Simulation summary

At the DFT-HSE06 level, tetragonal ordered Sc0.25Ga0.5Al0.25N (space group P-42m, no. 111) ((100) biaxial strain, ε = -1.6%) shows a calculated band gap of 3.88 eV.

At the r2SCAN50 level, Ga6AsSb5 (space group Pmm2) shows a calculated band gap of 2.78 eV.

At the DFT (LDA) level, AlB2-type TaB2 (space group P6/mmm, no. 191) shows a formation energy of -0.71 eV/atom. Experimentally, TaB2 (P6/mmm) has a formation enthalpy of -52 kcal/mol, or -0.752 eV/atom (hexagonal).

At the DFT-r2SCAN level, NbAg2Au2 (space group Cm) shows a volume of 17.3 Å³/atom.

According to rev-vdW-DF2, BaPtInSn2 (space group Imm2) (+1.6% biaxial strain in the (001) plane) has a density of states within about 0.2 eV of the Fermi level of 0.442 states/eV per atom, an energy relative to the unstrained cell of 3.491 meV/atom and a mean in-plane stress, positive in tension of 1.176 GPa.

At the DFT-PBEsol level, tetragonal RbScO2 (space group I-42d, no. 122) shows a mean electron effective mass of 0.45 m_e.

At the DFT-PBEsol level, In3Ga2P4Sb (space group R3m) (+0.8% biaxial strain in the (0001) plane) shows an energy relative to the unstrained cell of 1.283 meV/atom and a mean in-plane stress, positive in tension of 1.018 GPa.

At the PET-OMAD-S (machine-learned potential) level, rhombohedral NaInS2 (space group R-3m, no. 166) shows a mean lattice thermal conductivity at 300 K of 2.591 W/(m K), a lattice thermal conductivity across the c axis at 300 K of 3.049 W/(m K), a lattice thermal conductivity along the c axis at 300 K of 1.675 W/(m K) and a mean lattice thermal conductivity at 300 K with a single isotope of each element of 2.594 W/(m K).

According to WC, tetragonal BaSr4Ca (space group P4/mmm, no. 123) (remark: without LO-TO splitting) has a highest zone-center phonon frequency of 135 cm-1.

According to DFT-r2SCAN, orthorhombic Cu3Al5 (space group Amm2, no. 38) has a calculated band gap of 0.00 eV.

At the DFT-r2SCAN level, tetragonal LaZn2P2 (space group I4/mmm, no. 139) (cell parameters taken from LaCu2P2) shows a density of states within about 0.2 eV of the Fermi level of 0.304 states/eV per atom, a Drude plasma energy (mean over directions) of 4.488 eV, a Drude plasma energy (in the basal plane) of 3.975 eV, a Drude plasma energy (along c) of 5.369 eV, a resistivity times mean free path, ρλ (mean over directions) of 17.07 10⁻¹⁶ Ω m² and a resistivity times mean free path, ρλ (in the basal plane) of 21.58 10⁻¹⁶ Ω m².

According to DFT (LDA), orthorhombic Ga6PAs5 (space group C222, no. 21) has a formation energy of -0.34 eV/atom.

At the DFT-HSE06 level, orthorhombic MoWO5 (space group Amm2, no. 38) shows a density of states within about 0.2 eV of the Fermi level of 0.246 states/eV per atom.

At the DFT-HSE06 level, monoclinic NaAlS2 (space group C2/c, no. 15) shows a calculated band gap of 4.52 eV.

According to DFT-PBEsol, Cu2CdHfSe2Te2 (space group Fmm2) (+0.5% biaxial strain in the (001) plane) has a calculated smallest direct gap of 0.801 eV.

According to r2SCAN+D3(BJ), trigonal SnO2 (space group P-3m1, no. 164) has a lowest optical phonon at the zone centre (negative if imaginary) of 419.5 cm⁻¹.

According to DFT-PBEsol, tetragonal Pd2AgGa (space group P4/mmm, no. 123) has a phonon-limited resistivity at 300 K of 4.8 μΩ cm.

At the SevenNet-0+D3(BJ) (machine-learned potential) level, monoclinic SrZn2Cl2F4 (space group Cm, no. 8) shows a formation energy of -2.43 eV/atom.

At the DFT-PBEsol level, rhombohedral Cu3InSnSe2 (space group R-3m, no. 166) shows a formation energy of -0.10 eV/atom.

According to DFT (LDA), rhombohedral F (space group R-3m, no. 166) (at p = 2 GPa) (remark: doubtful: the pseudopotential, basis or grid may have caused an error) has a volume of 10.4 Å³/atom.

At the DFT-r2SCAN level, orthorhombic Y2Ru2Zn (space group Immm, no. 71) shows a lowest optical phonon at the zone centre (negative if imaginary) of 105.2 cm⁻¹.

At the DFT-r2SCAN level, tetragonal V2Pd (space group P4/nmm, no. 129) (remark: without LO-TO splitting) shows a highest zone-center phonon frequency of 333 cm-1.

At the DFT (LDA) level, rhombohedral Mg3N2 (space group R-3c, no. 167) (uniaxial strain ∥ [0001]: -0.5%) shows a calculated smallest direct gap of 1.384 eV. Experiment gives unstrained Mg3N2 (anti-bixbyite, Ia-3) a band gap of 2.8 eV.

According to DFT-r2SCAN, orthorhombic CsRbCaBrI3 (space group Imm2, no. 44) has a mean electron effective mass of 0.47 m_e.